Calculated properties

Calculations on gaseous SbMe2(NiPr2) (name: (diisopropylamido)dimethylantimony) with B2GP-PLYP-D3(BJ)//ωB97X-D3(BJ) (remark: not checked against measurements) yield a vertical ionisation energy (VIE) of 7.34 eV.

With CCSD(T)//ωB97X-D3(BJ), we obtain for gaseous GaCl3(OMe2) (name: trichloro(dimethyl ether)gallium) (remark: not checked against measurements) a vertical ionisation energy (VIE) of 11.17 eV, an adiabatic ionisation potential (AIP) of 10.29 eV, an AEA to a weakly bound anionic complex of fragments of 1.01 eV and a negative-ion vertical detachment energy (ion made up of loosely held fragments) of 3.41 eV.

With PBE0-D3(BJ)//ωB97X-D3(BJ), we obtain for gaseous Hf(NMe2)3(OSiH3) (name: tris(dimethylamido)(siloxo)hafnium) (remark: not checked against measurements) a vertical ionisation energy (VIE) of 7.55 eV and an adiabatic ionisation potential (AIP) of 6.95 eV.

Calculations on gaseous CrO2Br2 (name: dibromodioxochromium) with r2SCAN-D4//ωB97X-D3(BJ) (remark: not checked against measurements; the double hybrid and the other functionals disagree; this method's vertical and adiabatic electronic energies are in an impossible order, so at least one is poor) yield a vertical ionisation energy (VIE) of 10.79 eV and an adiabatic ionization potential with rearrangement of the cation of 11.11 eV.

With B2GP-PLYP-D3(BJ)//ωB97X-D3(BJ), we obtain for gaseous VH(NHMe)3 (name: hydridotris(methylamido)vanadium) (remark: not checked against measurements) a vertical ionisation energy (VIE) of 6.43 eV, an adiabatic ionisation potential (AIP) of 5.78 eV and an EA_ad of 0.59 eV.

Calculations on gaseous Pd(MeCp)(allyl) (name: (allyl)(methylcyclopentadienyl)palladium) with ωB97M-V//ωB97X-D3(BJ) (remark: not checked against measurements) yield a vertical ionisation energy (VIE) of 7.06 eV, an adiabatic ionisation potential (AIP) of 6.69 eV, an AEA (anion rearranges) of 0.50 eV and an E(neutral) − E(anion) at the rearranged anion geometry of 1.19 eV.

Calculations on gaseous Ir(iPr-amd)(C2H4) (name: (N,N'-diisopropylacetamidinato)(ethylene)iridium) with PBE0-D3(BJ)//ωB97X-D3(BJ) (remark: not checked against measurements) yield a vertical ionisation energy (VIE) of 6.17 eV, an adiabatic ionisation potential (AIP) of 5.97 eV, an EA_ad of 1.03 eV and a negative-ion vertical detachment energy of 1.57 eV.

Calculations on gaseous MgCpCl (name: chloro(cyclopentadienyl)magnesium) with r2SCAN-D4//ωB97X-D3(BJ) (remark: not checked against measurements) yield a vertical ionisation energy (VIE) of 9.04 eV, an adiabatic ionisation potential (AIP) of 8.72 eV, an EA_ad of 0.39 eV and a negative-ion vertical detachment energy of 1.22 eV.